Relaxed structures from a DFT study of interstitial H in amorphous In-Zn oxide (In:Zn = 5:1)

They can include metastable forms and reference structures, such as a clean host or a free molecule. Learned potentials proposed many of the starting structures, and made any amorphous part.

A periodic cell (HIn60O102Zn12, charge -1), relaxed in r2SCAN:
175
Lattice="13.2377 0 0 0 13.2377 0 0 0 13.2377" pbc="T T T"
O 11.862 1.057 0.104
O 12.047 4.335 0.129
In 3.173 12.867 0.059
O 11.067 7.293 0.261
In 5.684 8.269 0.267
O 9.221 1.019 0.362
In 2.601 4.625 0.407
O 5.018 11.94 0.405
In 12.948 6.186 0.703
O 6.63 1.748 0.815
O 3.663 9.005 0.795
In 7.453 13.105 0.793
O 3.61 1.372 1.001
In 13.021 2.634 0.952
In 8.975 7.093 1.011
In 11.753 9.288 1.009
Zn 0.767 11.361 1.11
O 9.086 11.61 1.133
H 0.213 7.842 1.167
O 4.399 3.875 1.339
O 7.615 4.33 1.327
In 10.698 13.039 1.307
O 1.983 6.109 1.744
O 12.123 11.413 1.733
In 5.766 5.382 1.765
O 6.253 9.494 1.842
O 1.57 3.376 1.851
O 9.451 8.949 2.032
O 2.561 11.658 2.063
In 4.665 10.934 2.231
O 7.202 6.94 2.266
In 2.909 7.898 2.409
O 6.721 11.991 2.512
In 7.24 2.758 2.648
In 3.539 2.422 2.734
O 11.978 2.704 2.739
In 8.133 10.465 2.703
O 12.695 5.715 2.825
O 9.825 6.235 2.799
O 4.487 6.635 3.06
O 12.054 9.129 3.09
O 8.09 0.914 3.197
In 10.959 4.518 3.175
O 11.088 0.133 3.33
In 1.385 4.762 3.433
In 5.932 8.202 3.521
O 5.443 1.886 3.632
O 9.107 3.504 3.677
O 6.371 4.51 3.74
O 1.595 8.756 3.737
O 4.179 9.367 3.729
O 2.146 1.312 3.946
In 8.073 5.721 3.904
In 10.217 8.438 3.898
In 11.831 11.37 3.882
In 13.196 7.536 3.981
In 2.463 12.473 4.005
In 6.395 0.071 4.127
In 13.035 1.441 4.058
O 4.611 12.123 4.139
In 9.77 1.524 4.212
O 3.321 4.013 4.248
O 9.75 10.64 4.252
O 0.245 12.7 4.485
O 7.082 9.697 4.621
O 0.593 3.303 4.916
O 1.229 6.175 4.896
In 4.677 5.591 4.985
O 6.4 6.907 5.121
O 10.909 4.864 5.247
O 9.044 7.241 5.167
O 11.491 2.022 5.435
Zn 5.474 2.671 5.423
O 11.705 7.967 5.411
In 2.793 9.276 5.423
Zn 5.586 10.885 5.363
O 2.183 11.272 5.657
In 2.408 2.668 5.781
O 9.475 0.24 5.922
O 7.275 2.087 5.999
O 11.985 11.051 6.045
O 7.005 12.282 5.965
In 9.112 11.399 6.139
O 3.596 7.146 6.224
In 7.568 8.315 6.205
O 4.119 1.643 6.34
In 12.372 3.868 6.257
O 5.583 4.349 6.482
In 10.577 6.452 6.468
O 4.634 9.902 6.671
In 0.534 12.234 6.655
O 1.11 8.482 6.803
In 1.699 6.185 6.896
In 12.348 9.285 7.031
O 1.364 1.103 7.121
In 7.846 3.738 7.061
O 9.026 9.545 7.085
In 10.764 1.253 7.227
O 2.624 4.3 7.15
O 12.785 5.645 7.253
In 7.742 0.587 7.368
O 8.85 5.499 7.425
Zn 4.821 8.022 7.439
Zn 3.255 0.743 7.777
O 11.185 7.722 8.023
O 6.66 7.793 7.991
O 12.235 0.064 8.079
O 9.17 2.322 8.135
O 11.884 2.931 8.061
In 4.449 3.972 8.242
O 1.014 10.925 8.243
O 9.097 12.298 8.24
Zn 4.579 10.817 8.425
In 1.85 8.921 8.722
In 0.248 1.841 8.844
O 6.792 4.075 8.881
In 7.484 6.095 8.936
O 3.526 12.429 8.858
O 1.358 6.796 9.003
O 3.909 8.928 8.99
In 9.764 9.023 8.971
O 11.506 10.15 9.08
O 3.952 2.145 9.16
In 12.491 6.428 9.155
O 6.893 0.852 9.35
In 11.164 12.173 9.47
Zn 10.497 3.171 9.624
O 4.141 5.472 9.666
O 5.878 11.596 9.734
Zn 4.961 0.396 9.827
O 1.191 3.647 9.886
O 9.037 7.285 9.979
In 1.765 11.794 10.041
Zn 7.322 2.623 10.11
In 7.923 12.211 10.065
O 1.406 0.684 10.183
O 11.405 4.966 10.308
Zn 4.547 7.704 10.392
O 8.55 10.076 10.384
O 6.29 6.697 10.543
O 1.266 9.623 10.546
O 11.915 1.976 10.623
In 2.278 5.653 10.569
O 12.055 7.708 10.758
O 12.838 11.934 10.791
In 2.655 2.302 10.881
O 9.825 12.771 10.927
In 7.446 8.355 10.968
O 9.108 2.821 11.072
In 12.517 9.787 11.165
In 12.908 3.844 11.432
Zn 5.3 5.17 11.448
In 10.498 6.544 11.54
O 3.009 7.423 11.503
O 4.187 0.879 11.616
O 5.544 9.141 11.588
O 6.366 3.489 11.695
O 3.133 11.206 11.67
In 5.297 11.207 11.719
In 13.191 0.518 11.832
Zn 10.118 1.242 11.89
O 3.568 3.942 11.919
O 7.34 11.93 12.155
O 1.025 5.405 12.269
In 2.361 9.224 12.346
O 0.968 2.41 12.406
O 8.895 5.759 12.546
O 10.92 10.029 12.467
In 8.961 10.552 12.552
In 8.219 3.77 12.727
O 7.986 8.617 12.941
In 4.99 2.392 13.002
O 5.315 6.277 13.168
O 0.45 9.766 13.159
O 1.158 12.828 13.198

A periodic cell (HIn60O102Zn12, charge -1), relaxed in HSE06:
175
Lattice="13.2377 0 0 0 13.2377 0 0 0 13.2377" pbc="T T T"
In 3.23 12.899 0.036
O 12.081 4.308 0.152
O 9.423 0.938 0.293
O 11.079 7.29 0.271
In 5.639 8.252 0.293
O 12.291 0.828 0.444
In 2.61 4.63 0.424
O 4.975 11.876 0.377
In 12.938 6.158 0.728
O 6.71 1.735 0.763
O 3.628 8.98 0.802
In 7.6 13.134 0.798
O 3.643 1.367 1.025
In 13.072 2.648 1.007
In 8.991 7.112 1.046
In 11.838 9.266 1.022
Zn 0.785 11.414 0.995
H 0.219 7.804 1.202
O 9.138 11.59 1.162
O 4.415 3.869 1.345
O 7.592 4.327 1.292
In 10.797 12.976 1.326
In 5.763 5.382 1.77
O 1.978 6.092 1.762
O 6.217 9.494 1.835
O 12.211 11.375 1.784
O 1.606 3.39 1.873
O 2.524 11.743 2.014
O 9.387 8.923 2.125
O 7.173 6.953 2.247
In 4.631 10.93 2.204
In 2.891 7.88 2.409
O 6.733 11.992 2.449
In 7.278 2.769 2.628
In 3.559 2.438 2.748
In 8.114 10.469 2.701
O 12.021 2.734 2.784
O 12.68 5.693 2.838
O 9.784 6.158 2.783
O 8.093 0.899 3.145
O 4.48 6.642 3.058
O 12.033 9.094 3.096
In 10.94 4.49 3.215
O 11.087 0.107 3.357
In 1.371 4.757 3.459
In 5.907 8.223 3.508
O 5.476 1.908 3.622
O 9.128 3.427 3.658
O 6.401 4.517 3.729
O 1.585 8.701 3.75
O 4.155 9.381 3.715
In 8.04 5.775 3.885
In 11.871 11.389 3.915
In 6.38 0.067 4.043
O 2.18 1.336 3.952
In 13.168 7.509 3.97
In 10.206 8.519 3.962
In 2.446 12.502 3.971
In 13.018 1.458 4.099
O 4.596 12.133 4.067
In 9.76 1.48 4.213
O 3.316 4.037 4.249
O 9.758 10.67 4.289
O 0.262 12.748 4.509
O 7.062 9.715 4.62
O 1.163 6.151 4.926
O 0.588 3.296 4.96
In 4.665 5.615 4.985
O 6.387 6.929 5.084
O 9.034 7.252 5.154
O 10.897 4.841 5.281
Zn 5.533 10.907 5.34
Zn 5.496 2.695 5.422
O 11.687 7.939 5.41
In 2.771 9.278 5.411
O 11.471 2.034 5.458
O 2.189 11.272 5.599
In 2.419 2.686 5.777
O 9.456 0.242 5.931
O 6.958 12.326 5.904
O 7.281 2.116 6.035
O 12.123 11.007 6.02
In 8.983 11.406 6.121
O 3.558 7.164 6.201
In 7.55 8.316 6.184
In 12.365 3.867 6.293
O 4.127 1.708 6.367
O 5.538 4.384 6.479
In 10.543 6.44 6.46
O 4.596 9.938 6.667
In 0.596 12.208 6.673
O 1.088 8.52 6.843
In 1.672 6.203 6.91
In 12.309 9.242 7.01
O 1.387 1.091 7.107
In 7.869 3.734 7.094
O 8.998 9.542 7.069
In 10.751 1.257 7.227
O 2.579 4.317 7.154
O 12.766 5.634 7.285
In 7.714 0.594 7.366
O 8.821 5.51 7.411
Zn 4.779 8.06 7.418
Zn 3.271 0.773 7.793
O 6.62 7.772 7.929
O 11.148 7.705 8.006
O 12.218 0.075 8.062
O 9.191 2.331 8.148
O 11.906 2.903 8.108
In 4.404 3.983 8.22
O 8.983 12.26 8.181
O 1.145 11.02 8.311
Zn 4.543 10.839 8.454
In 1.829 8.979 8.744
In 0.299 1.832 8.793
O 6.779 4.098 8.863
In 7.443 6.117 8.901
O 3.571 12.49 8.901
O 1.326 6.822 9.016
O 3.885 8.934 8.98
In 9.742 9.019 8.955
O 11.487 10.147 9.013
O 3.927 2.185 9.179
In 12.468 6.449 9.162
O 6.874 0.853 9.341
In 11.171 12.157 9.423
Zn 10.498 3.194 9.647
O 4.097 5.445 9.674
O 5.911 11.555 9.749
Zn 4.96 0.412 9.848
O 1.145 3.615 9.898
O 9.024 7.267 9.95
In 7.911 12.16 10.041
Zn 7.266 2.636 10.095
O 1.368 0.711 10.175
In 1.79 11.828 10.168
O 11.424 4.986 10.345
Zn 4.565 7.765 10.403
O 8.572 10.029 10.417
O 6.279 6.7 10.521
In 2.258 5.696 10.576
O 1.208 9.623 10.563
O 11.988 7.758 10.725
O 11.79 1.978 10.821
O 12.754 11.954 10.786
O 9.787 12.793 10.794
In 2.64 2.321 10.893
In 7.503 8.277 11.045
O 9.035 2.887 11.055
In 12.491 9.817 11.181
Zn 5.243 5.18 11.426
In 12.913 3.828 11.461
In 10.504 6.568 11.545
O 3.021 7.439 11.496
O 3.265 11.041 11.533
O 4.183 0.913 11.633
O 5.619 9.099 11.624
Zn 10.035 1.257 11.747
O 6.323 3.509 11.688
In 5.365 11.155 11.723
In 13.178 0.529 11.849
O 3.549 3.936 11.952
O 7.388 11.925 12.18
O 1.028 5.405 12.272
In 2.364 9.231 12.324
O 0.981 2.39 12.42
O 8.879 5.838 12.536
O 10.944 10.057 12.532
In 8.976 10.532 12.577
In 8.161 3.888 12.663
O 1.343 12.517 12.722
In 5.017 2.393 13.024
O 8.038 8.625 12.983
O 5.31 6.272 13.176
O 0.457 9.726 13.161

A periodic cell (HIn60O102Zn12, charge -1), relaxed in r2SCAN:
175
Lattice="13.2377 0 0 0 13.2377 0 0 0 13.2377" pbc="T T T"
O 5.064 6.227 0.04
In 3.189 12.843 0.046
O 12.057 4.257 0.093
O 0.446 9.495 0.076
O 9.412 0.974 0.276
O 11.38 7.256 0.26
In 5.63 8.221 0.301
In 2.876 4.917 0.449
O 5.015 11.918 0.396
O 12.331 0.832 0.501
O 6.762 1.785 0.716
In 13.059 6.054 0.701
O 3.672 9.055 0.827
In 7.578 13.128 0.807
O 3.62 1.327 1.031
In 13.185 2.675 0.972
In 8.966 7.055 1.05
In 11.691 9.301 1.055
Zn 0.789 11.287 1.065
O 9.129 11.594 1.169
O 7.622 4.35 1.348
In 10.793 12.995 1.314
O 4.48 3.851 1.402
O 1.843 6.367 1.684
O 1.696 3.546 1.817
In 5.796 5.386 1.835
O 12.192 11.359 1.803
O 6.269 9.462 1.856
O 9.489 8.925 1.992
O 2.53 11.705 2.032
In 4.684 10.942 2.218
O 7.207 6.936 2.31
In 2.916 8.007 2.478
O 6.748 11.983 2.489
In 3.524 2.45 2.728
In 7.236 2.769 2.655
O 12.086 2.789 2.743
In 8.147 10.448 2.724
O 12.715 5.764 2.809
O 9.833 6.227 2.814
O 8.098 0.909 3.126
O 4.453 6.643 3.078
O 12.073 9.003 3.063
In 10.981 4.514 3.18
O 11.089 0.141 3.351
In 1.365 4.764 3.464
O 5.452 1.879 3.6
In 5.931 8.205 3.566
O 9.117 3.493 3.683
O 6.386 4.503 3.787
O 1.573 8.86 3.773
O 4.189 9.397 3.753
O 2.119 1.347 3.908
In 10.229 8.389 3.885
In 11.851 11.398 3.923
In 8.083 5.702 3.956
In 2.46 12.511 3.988
In 6.405 0.063 4.104
In 13.007 1.447 4.06
In 13.236 7.557 4.056
O 4.614 12.126 4.103
In 9.741 1.501 4.228
O 3.321 4.024 4.265
O 9.773 10.589 4.26
O 0.259 12.727 4.508
O 7.099 9.687 4.657
O 0.583 3.316 4.944
O 1.309 6.212 4.88
In 4.65 5.604 5.025
O 10.947 4.855 5.247
O 6.386 6.908 5.156
O 9.025 7.234 5.163
O 11.466 2.028 5.446
Zn 5.429 2.642 5.41
O 11.676 7.924 5.413
Zn 5.568 10.889 5.372
In 2.775 9.344 5.463
O 2.232 11.357 5.68
In 2.395 2.659 5.79
O 9.463 0.192 5.906
O 6.997 12.258 5.937
O 7.242 2.035 5.961
O 12.021 11.05 6.028
O 3.59 7.164 6.23
In 9.096 11.322 6.17
O 4.089 1.59 6.312
In 12.366 3.838 6.315
In 7.577 8.297 6.27
O 5.542 4.312 6.49
In 10.52 6.403 6.469
O 1.07 8.604 6.75
O 4.61 9.92 6.688
In 0.559 12.232 6.687
In 1.712 6.201 6.902
In 7.756 3.699 7.046
In 12.267 9.253 6.999
O 1.368 1.104 7.121
O 2.615 4.299 7.14
In 10.731 1.228 7.223
O 9.074 9.467 7.168
O 12.843 5.591 7.287
In 7.711 0.551 7.356
O 8.749 5.471 7.366
Zn 4.782 8.043 7.465
Zn 3.252 0.718 7.791
O 11.194 7.607 7.994
O 6.607 7.766 8.027
O 12.228 0.054 8.052
O 9.121 2.301 8.106
O 11.85 2.876 8.117
O 9.061 12.262 8.198
In 4.393 3.972 8.271
O 1.137 11.037 8.331
Zn 4.562 10.812 8.472
In 1.816 9.028 8.702
In 0.25 1.793 8.838
O 6.708 4.036 8.877
In 7.407 6.043 8.941
O 1.416 6.936 8.882
O 11.542 10.149 8.907
O 3.586 12.458 8.923
O 3.881 8.934 9.021
In 9.901 8.868 9.12
O 3.916 2.145 9.178
In 12.493 6.402 9.188
O 6.857 0.802 9.342
In 11.148 12.123 9.4
Zn 10.392 3.181 9.608
O 3.995 5.436 9.719
O 5.942 11.465 9.742
Zn 4.948 0.406 9.848
O 1.133 3.581 9.89
O 8.933 7.15 9.984
In 7.923 12.117 10.037
Zn 7.231 2.583 10.114
O 1.368 0.664 10.195
In 1.788 11.806 10.196
O 11.227 4.885 10.292
Zn 4.486 7.667 10.399
O 8.605 9.988 10.432
In 2.092 5.735 10.543
O 6.21 6.625 10.589
O 11.566 7.956 10.586
O 1.186 9.578 10.603
H 0.093 5.994 10.74
O 11.789 1.902 10.773
O 12.726 11.907 10.792
O 9.789 12.725 10.834
In 2.625 2.307 10.918
O 9.002 2.793 11.048
In 7.415 8.294 10.954
In 12.474 9.794 11.228
In 12.858 3.805 11.403
Zn 5.194 5.095 11.417
O 4.17 0.845 11.634
In 10.489 6.467 11.555
O 2.974 7.382 11.555
O 5.558 9.069 11.63
O 3.257 11.032 11.58
Zn 10.052 1.208 11.715
O 6.35 3.488 11.7
In 5.355 11.151 11.732
In 13.155 0.467 11.877
O 3.634 3.841 12.01
O 7.376 11.904 12.186
O 0.957 2.32 12.372
In 2.366 9.202 12.357
O 1.187 5.272 12.456
O 10.929 10.139 12.56
In 8.931 10.486 12.59
O 8.979 5.702 12.671
In 8.182 3.702 12.753
O 1.285 12.382 12.759
O 8.002 8.521 12.941
In 4.989 2.36 13.016

A periodic cell (HIn60O102Zn12, charge -1), relaxed in HSE06:
175
Lattice="13.2377 0 0 0 13.2377 0 0 0 13.2377" pbc="T T T"
O 5.169 6.238 0.004
O 12.079 4.223 0.095
O 0.442 9.535 0.051
In 3.185 12.871 0.066
O 11.442 7.247 0.21
O 9.431 0.91 0.278
In 5.57 8.228 0.301
O 4.951 11.863 0.39
O 12.339 0.776 0.504
In 2.782 4.767 0.467
In 13.051 6.011 0.72
O 6.72 1.726 0.764
O 3.617 9.016 0.825
In 7.604 13.118 0.803
In 13.151 2.627 0.978
In 11.719 9.282 1.04
O 3.637 1.333 1.055
In 8.942 7.079 1.066
Zn 0.779 11.307 1.084
O 9.133 11.571 1.18
O 7.603 4.322 1.312
In 10.797 12.958 1.325
O 4.458 3.856 1.413
O 1.839 6.292 1.679
O 1.661 3.481 1.845
In 5.787 5.38 1.812
O 6.231 9.449 1.843
O 12.19 11.323 1.891
O 9.453 8.917 2.037
O 2.515 11.719 2.052
In 4.652 10.923 2.219
O 7.189 6.931 2.293
In 2.899 7.947 2.466
O 6.748 11.968 2.462
In 7.247 2.762 2.64
In 8.13 10.439 2.718
In 3.559 2.439 2.757
O 12.093 2.785 2.755
O 12.715 5.697 2.809
O 9.809 6.172 2.771
O 12.067 8.806 2.971
O 8.086 0.909 3.149
O 4.455 6.633 3.062
In 10.966 4.495 3.2
O 11.056 0.168 3.348
In 1.354 4.723 3.476
In 5.909 8.2 3.544
O 5.471 1.884 3.631
O 9.122 3.472 3.684
O 4.168 9.381 3.736
O 6.4 4.502 3.754
O 1.571 8.767 3.774
O 2.157 1.361 3.934
In 8.07 5.719 3.917
In 10.245 8.436 3.897
In 11.821 11.508 3.98
In 2.456 12.54 3.982
In 6.39 0.047 4.06
In 12.995 1.494 4.1
In 13.219 7.488 4.061
O 4.606 12.121 4.075
In 9.713 1.496 4.256
O 3.314 4.028 4.266
O 9.779 10.608 4.282
O 0.248 12.803 4.531
O 7.085 9.682 4.636
O 1.255 6.147 4.906
O 0.585 3.299 4.988
In 4.671 5.59 5.012
O 6.397 6.901 5.107
O 9.038 7.238 5.122
O 10.98 4.893 5.253
Zn 5.463 2.63 5.45
O 11.679 7.952 5.412
In 2.746 9.352 5.43
Zn 5.551 10.89 5.356
O 11.432 2.066 5.454
O 2.199 11.354 5.627
In 2.413 2.662 5.799
O 9.481 0.183 5.931
O 6.982 12.28 5.905
O 7.276 2.059 6.015
O 12.105 11.048 6.008
O 3.589 7.131 6.199
In 7.58 8.28 6.225
In 9.014 11.322 6.171
O 4.095 1.606 6.332
In 12.367 3.864 6.335
O 5.539 4.32 6.503
In 10.506 6.433 6.456
O 4.568 9.939 6.665
In 0.585 12.241 6.691
O 1.082 8.63 6.758
In 1.734 6.183 6.902
In 12.282 9.259 6.987
O 1.371 1.097 7.142
In 7.786 3.707 7.09
O 9.044 9.46 7.143
In 10.737 1.253 7.228
O 2.62 4.286 7.153
O 8.746 5.493 7.347
O 12.871 5.591 7.313
In 7.715 0.554 7.37
Zn 4.757 8.062 7.424
Zn 3.253 0.747 7.814
O 6.584 7.747 7.943
O 11.201 7.61 7.984
O 12.21 0.068 8.059
O 9.15 2.313 8.133
O 11.876 2.878 8.119
O 8.972 12.234 8.181
In 4.389 3.978 8.277
O 1.173 11.057 8.329
Zn 4.556 10.822 8.472
In 1.823 9.038 8.698
In 0.259 1.792 8.845
O 11.508 10.176 8.839
O 6.733 4.072 8.888
In 7.399 6.086 8.908
O 1.448 6.947 8.861
O 3.599 12.475 8.924
O 3.883 8.946 8.998
In 9.895 8.882 9.096
O 3.923 2.16 9.195
In 12.511 6.424 9.181
O 6.863 0.816 9.347
In 11.162 12.125 9.399
Zn 10.432 3.189 9.639
O 3.983 5.392 9.758
O 5.934 11.481 9.764
Zn 4.955 0.412 9.862
O 1.126 3.55 9.902
O 8.934 7.164 9.957
In 7.915 12.101 10.04
Zn 7.245 2.598 10.117
O 1.369 0.659 10.204
In 1.807 11.814 10.184
O 11.271 4.911 10.325
Zn 4.516 7.735 10.407
O 8.612 9.979 10.441
O 6.212 6.664 10.548
In 2.101 5.794 10.55
O 11.545 8.014 10.564
O 1.166 9.575 10.584
H 0.115 6.084 10.737
O 11.796 1.908 10.798
O 12.724 11.905 10.793
O 9.78 12.749 10.779
In 2.629 2.308 10.921
In 7.46 8.267 11.008
O 9.013 2.826 11.072
In 12.482 9.809 11.253
In 12.885 3.796 11.415
Zn 5.187 5.116 11.43
O 2.99 7.427 11.537
O 3.255 11.006 11.536
In 10.53 6.506 11.551
O 5.603 9.082 11.649
O 4.168 0.849 11.653
Zn 10.04 1.211 11.72
O 6.353 3.499 11.71
In 5.349 11.148 11.736
In 13.171 0.46 11.878
O 3.638 3.798 12.045
O 7.378 11.896 12.196
In 2.348 9.224 12.34
O 0.961 2.306 12.394
O 1.177 5.265 12.429
O 10.945 10.169 12.591
In 8.944 10.494 12.59
In 8.183 3.829 12.694
O 8.991 5.781 12.651
O 1.303 12.387 12.77
In 5.004 2.352 13.03
O 8.063 8.552 12.953

A periodic cell (HIn60O102Zn12, charge -1), relaxed in r2SCAN:
175
Lattice="13.2377 0 0 0 13.2377 0 0 0 13.2377" pbc="T T T"
H 1.176 10.446 0.035
In 3.16 12.89 0.048
O 11.823 1.073 0.066
O 12.059 4.332 0.125
O 1.127 13.081 0.206
O 11.019 7.225 0.28
In 5.641 8.285 0.297
O 9.231 0.988 0.408
In 2.608 4.67 0.4
O 0.332 8.247 0.445
O 4.999 11.939 0.427
In 12.988 6.242 0.621
O 6.701 1.799 0.766
O 3.648 8.963 0.835
In 7.455 13.105 0.792
In 13.046 2.621 0.936
O 3.697 1.353 1.032
In 8.951 7.073 1.017
In 11.722 9.226 1.037
O 9.123 11.585 1.13
O 4.393 3.899 1.334
Zn 0.849 11.5 1.267
In 10.734 13.008 1.301
O 7.623 4.359 1.353
O 1.939 6.164 1.72
O 12.186 11.369 1.734
O 1.591 3.397 1.834
In 5.763 5.394 1.781
O 6.248 9.509 1.859
O 9.469 8.94 2.037
O 2.614 11.717 2.183
O 7.19 6.954 2.286
In 4.675 10.969 2.27
In 2.887 7.925 2.475
O 6.743 12.007 2.519
In 3.544 2.437 2.732
O 12.014 2.715 2.732
In 7.262 2.765 2.654
O 12.7 5.805 2.747
In 8.143 10.459 2.692
O 9.81 6.24 2.815
In 10.983 4.541 3.122
O 4.468 6.64 3.079
O 12.055 9.1 3.106
O 8.107 0.921 3.212
O 11.136 0.119 3.317
In 1.373 4.783 3.405
In 5.918 8.215 3.534
O 5.462 1.89 3.622
O 9.141 3.499 3.66
O 6.375 4.508 3.756
O 1.59 8.778 3.822
O 4.178 9.389 3.77
In 8.07 5.721 3.915
In 10.208 8.428 3.911
In 11.865 11.353 3.898
O 2.155 1.334 3.961
In 13.195 7.54 4.016
In 13.067 1.43 4.052
In 2.519 12.511 4.113
In 6.428 0.083 4.153
In 9.809 1.522 4.19
O 3.317 4.035 4.237
O 4.658 12.137 4.205
O 9.775 10.642 4.255
O 0.274 12.688 4.514
O 7.099 9.702 4.62
O 0.596 3.317 4.892
O 1.215 6.16 4.902
In 4.666 5.6 5
O 6.386 6.913 5.125
O 10.956 4.886 5.199
O 9.032 7.238 5.183
O 11.514 2.013 5.42
Zn 5.479 2.682 5.41
O 11.692 7.956 5.427
Zn 5.617 10.882 5.401
In 2.811 9.29 5.493
In 2.403 2.698 5.777
O 2.224 11.298 5.76
O 9.495 0.238 5.918
O 7.267 2.075 6.017
O 7.034 12.279 5.991
O 12.029 11.025 6.06
In 9.112 11.403 6.136
In 12.38 3.866 6.24
In 7.548 8.316 6.209
O 4.11 1.666 6.322
O 3.588 7.154 6.251
O 5.584 4.351 6.486
In 10.564 6.429 6.465
O 4.666 9.886 6.702
In 0.542 12.214 6.714
In 1.689 6.206 6.91
O 1.118 8.482 6.877
In 12.346 9.25 7.033
O 1.36 1.101 7.128
In 7.842 3.729 7.072
O 2.616 4.321 7.146
O 9.003 9.555 7.081
In 10.785 1.253 7.213
O 12.771 5.645 7.246
In 7.762 0.59 7.393
O 8.844 5.489 7.428
Zn 4.802 8.01 7.498
Zn 3.26 0.751 7.757
O 11.893 2.927 8.043
O 11.162 7.713 8.022
O 6.655 7.788 7.995
O 12.239 0.047 8.085
O 9.183 2.311 8.137
In 4.443 3.967 8.234
O 1.006 10.887 8.343
O 9.111 12.311 8.27
Zn 4.571 10.824 8.435
O 3.536 12.446 8.834
In 0.249 1.837 8.855
O 6.795 4.068 8.89
In 7.457 6.091 8.946
In 1.808 8.894 8.853
O 1.317 6.777 9.037
O 3.872 8.941 9.027
In 9.718 8.993 8.952
O 3.941 2.146 9.147
O 11.446 10.171 9.058
In 12.453 6.382 9.152
O 6.89 0.847 9.366
In 11.143 12.214 9.493
Zn 10.485 3.127 9.632
O 4.142 5.471 9.641
O 5.874 11.582 9.748
Zn 4.946 0.392 9.834
O 1.184 3.64 9.871
O 9.009 7.262 9.98
Zn 7.307 2.618 10.129
In 1.795 11.795 10.08
In 7.903 12.198 10.085
O 1.403 0.676 10.207
O 11.375 4.928 10.309
O 8.569 10.058 10.403
O 6.254 6.725 10.543
Zn 4.52 7.777 10.474
O 11.919 1.946 10.594
In 2.289 5.615 10.555
O 11.96 7.676 10.722
O 1.19 9.559 10.723
O 12.828 11.917 10.825
In 2.658 2.311 10.879
In 7.453 8.337 11.017
In 12.391 9.747 10.991
O 9.811 12.72 10.991
O 9.096 2.783 11.101
In 12.897 3.828 11.428
Zn 5.293 5.193 11.443
O 2.981 7.383 11.535
O 4.198 0.931 11.618
In 10.457 6.483 11.556
O 5.559 9.152 11.621
O 6.354 3.511 11.69
In 5.257 11.211 11.735
O 3.129 11.37 11.652
In 13.212 0.498 11.862
Zn 10.116 1.226 11.93
O 3.562 3.971 11.91
O 1.025 5.387 12.242
O 7.331 11.914 12.173
O 0.969 2.422 12.384
O 8.829 5.74 12.537
O 11.021 10.06 12.493
In 9.015 10.571 12.532
In 2.082 8.949 12.595
In 8.188 3.731 12.757
In 5.002 2.412 13.007
O 8.039 8.638 12.96
O 5.323 6.287 13.18
